r²SCAN run on Al (Fm-3m), free-standing 1.84 nm thick (111) film, 8 atomic layers, 300 K, current along [1-21] (remark: not checked against measurements) finished: ratio to the bulk's conductivity (at the same constant relaxation time) = 0.714
PBEsol on rescaled r2SCAN geometries run on TiSi (Pnma, No. 62), unsupported nanowire of diameter 0.82 nm with its axis along [001], made, periodic Ti9Si9 cell of 18 atoms, current parallel to the wire, at 300 K (remark: not checked against measurements; very sensitive to the Fermi level) finished: ratio to the bulk's conductivity (at the same constant relaxation time) = 0.550
r²SCAN run on Al3Ti (I4/mmm, No. 139), unsupported (112) film with a thickness of 0.69 nm, made, D0₂₂ structure, 3 atomic layers, 300 K, current along [1-10] (remark: not checked against measurements; magnetic here, unlike the bulk, perhaps spuriously; functionals differ widely on its moments) finished: ratio to the bulk's conductivity (at the same constant relaxation time) = 0.371